Simulation summary

crystal  case  functional  remark  result
bare a-InGaZnO4  surface Zn atom (bonded to 3 O, and to F of the adsorbate; 1.7 Å below the adsorbate-free surface's top heavy atom) beside intact adsorbed SiF4, adsorbate coverage of 0.86 per nm²  r2SCAN ΔSCF on r2SCAN+rVV10 geometries  its lab check passed, but had no case like this; one small patch, and a learned potential made the glass; its calibration, in a metal, may not carry over  Zn 2p3/2 binding energy (referenced to the vacuum level of the adsorbate-free surface, calibrated to one measured line) 1028.01 eV
fluorinated wurtzite ZnO(10-10), with 11.9 F per nm²  surface Zn atom (bonded to 3 F and O; 1.4 Å below the surface's top heavy atom; one of 4 alike)  r2SCAN ΔSCF on r2SCAN+rVV10 geometries  its lab check passed, but had no case like this; the surface is metastable, as it has a lower form; its calibration, in a metal, may not carry over  binding energy E_b of the zinc 2p3/2 level with respect to the vacuum level on a scale anchored to one measured peak 1028.73 eV
bare Ir(111)  Zn atom (in CH3Zn; bonded to C, and to 3 Ir of the surface) of reacted ZnMe2 (split into CH3Zn (on Ir) and CH3 (on Ir)), coverage 0.98 per nm²  PBEsol ΔSCF on r2SCAN+rVV10 geometries  its lab check passed, but had no case like this; its calibration, in a metal, may not carry over; other products may be lower  Zn 2p3/2 binding energy (referenced to the Fermi level, calibrated to one measured line) 1020.78 eV